DFT results

Task: estimate the DD-PBE0 on HSE06 geometries result for a defect pair of antisite Si on the N sublattice and Si-site B in beta-silicon nitride (No. 176) (charge +1, spin 1/2, on the N site with 3 Si at a mean 1.73 Å, about C1 symmetry, nucleus: Si with 4 N at 1.72 to 1.75 Å, 4.04 Å from the atom with the most spin).
Answer: net spin on the atom (in its Voronoi cell) 0.011 electrons

Q: What does r2SCAN+rVV10 give for wurtzite-structure ZnS with 16.7% of its cation sites occupied by Mg (zero external stress, random alloy modelled by one Zn$_{40}$Mg$_8$S$_{48}$ SQS)?
A: The mean Born effective charge of Zn (perpendicular to c) is 1.92 e, the mean Born effective charge of Zn (along c) is 2.01 e, the mean Born effective charge of Mg (perpendicular to c) is 1.94 e, the mean Born effective charge of Mg (along c) is 2.03 e, the mean Born effective charge of S (perpendicular to c) is -1.92 e and the mean Born effective charge of S (along c) is -2.01 e.

Task: estimate the optB86b-vdW on r2SCAN geometries result for dissolved W in Ni3Si (Pm-3m) (rich limits set by the pure elements or spontaneous vacancies, ignoring other compounds) (remark: not checked against measurements).
Answer: equilibrium activation energy of diffusion as an interstitial, from its most stable site (Ni-rich) 6.46 eV and equilibrium activation energy of diffusion as an interstitial, from its most stable site (Si-rich) 5.03 eV

Q: What does LAK on r2SCAN geometries give for a Ga atom (bonded to 4 O; 2.48 Å from the defect) at interstitial H (charge -1; as a hydroxyl; nearest metals Ga at 2.4 Å, Ga at 2.5 Å, Ga at 2.5 Å, Ga at 2.6 Å and Zn at 2.6 Å) in a-Ga-Zn-O (cation ratio Ga:Zn = 5:1) (remark: such values missed their lab check; a learned potential made the glass; metals trap two of the electrons; includes a lasting rearrangement of the glass; the sign means little, as η is near 1)?
A: The quadrupole coupling C_Q of ⁷¹Ga is 13.0 MHz.

Task: estimate the r2SCAN on r2SCAN+rVV10 geometries result for a surface O atom (bonded to H and 2 La, and to C of the adsorbate; donating an H bond to O; 0.1 Å above the adsorbate-free surface's top heavy atom) beside intact adsorbed HCOOH on La$_2$O$_3$(0001) (hexagonal, hydroxylated, 10.0 OH/nm²) (at a coverage of 0.83/nm²) (remark: one of several forms of this termination; the surface is metastable, as it has a lower form; at best metastable, as a reacted form is lower; a bond of the surface opens).
Answer: Bader charge of O (ground state) -1.22 e

Task: estimate the r2SCAN result for interstitial Na (Na$_{\mathrm{i}}$) diffusion in zirconium diboride (No. 191) (remark: not checked against measurements).
Answer: migration barrier (within the (001) plane) 0.79 eV and migration barrier (in all three dimensions) 1.96 eV

Task: estimate the r2SCAN+rVV10//rev-vdW-DF2 result for CH$_3$CH$_2$CH$_3$* → CH$_3$CHCH$_3$* + H* on η2-CuAl(001) (Al/Cu-terminated, axis convention b < c < a) (remark: not checked against measurements).
Answer: reaction energy (each species adsorbed separately) 0.06 eV

Task: estimate the rev-vdW-DF2 result for ScBr$_3$_ad on the Al$_3$Sc(111) facet terminated by both Al and Sc and already bearing CH$_3$ at a surface density of 8.6 nm⁻² (in-plane cell area 1.16 nm²) (remark: this method missed its lab check on clean surfaces; the layer rearranges into a higher form than its reference, and a lower one may exist; it binds differently on the clean surface).
Answer: change in adsorption energy from the clean surface (positive if weaker) 1.69 eV

Task: estimate the HSE06 result for Si-site Cr in sinoite (disilicon dinitride oxide) (charge 0, spin 1, about C1 symmetry, nucleus: Cr with 1 O at 1.73 Å and 3 N at 1.82 to 1.84 Å, part of the defect and with the most spin) (remark: transition-metal guests' couplings missed their lab check; the orbital term is left out, and may be large).
Answer: principal ⁵³Cr hyperfine value (smallest in size) 10.3 MHz, principal ⁵³Cr hyperfine value (middle in size) 18.5 MHz, principal ⁵³Cr hyperfine value (largest in size) 34.2 MHz and core-polarization part of the isotropic ⁵³Cr hyperfine coupling 52.4 MHz

Q: What does HISS give for interstitial N in ordered Hf$_{0.5}$Zr$_{0.5}$O$_2$ (No. 7) (spin state with total moment 1 μB for defect charge +2 and 0 μB for defect charge +1, metastable form of the defect at charge +1) (remark: such values missed their lab check)?
A: The emission width at 0 K (electron capture at charge +2) is 0.68 eV.

Task: estimate the r2SCAN result for an O atom (bonded to 2 In and 2 Zn; 3.72 Å from the defect) at an O vacancy (charge +2; the missing O was bonded to 2 In and 2 Zn; nearest metals In at 2.1 Å, Zn at 2.4 Å, In at 2.6 Å, Zn at 2.8 Å and Zn at 2.8 Å) in amorphous multicomponent oxide with In, Ga and Zn cations in a mole ratio of 5:1:3 (remark: such values missed their lab check; a learned potential made the glass; includes a lasting rearrangement of the glass).
Answer: quadrupole coupling C_Q of ¹⁷O 1.12 MHz and field-gradient asymmetry η 0.43

Q: What does r2SCAN+rVV10//rev-vdW-DF2 give for the reaction cyclo[CH(SiCl2)CHCHCHCH]* → cyclo[CH(SiCl)CHCHCHCH]* + Cl* on Mo/Si-terminated tetragonal MoSi2(110) (remark: not checked against measurements)?
A: The reaction energy (each species adsorbed separately) is -0.03 eV.